Calculated properties

- MoNiAl [P-6m2]: DFT-r2SCAN (remark: doubtful) atomic volume 14 Å^3/atom
- tetragonal Al<sub>2</sub>MgSe<sub>4</sub> [I-42m, no. 121], biaxially strained by +1.5% in the (001) plane: DFT-HSE06 atomic volume 26 Å^3/atom
- tetragonal PdTiZr [P4/nmm, no. 129], biaxially strained by -1.6% in the (001) plane: rSCAN N(E) within ~0.2 eV of E<sub>F</sub> 0.907 states/eV per atom
- B19 NbPt, uniaxially strained by +0.8% along [001]: SG4 calculated energy gap 0.0 eV; vs experiment: unstrained NbPt (phase not stated): band gap = 0 eV (a metal, no gap)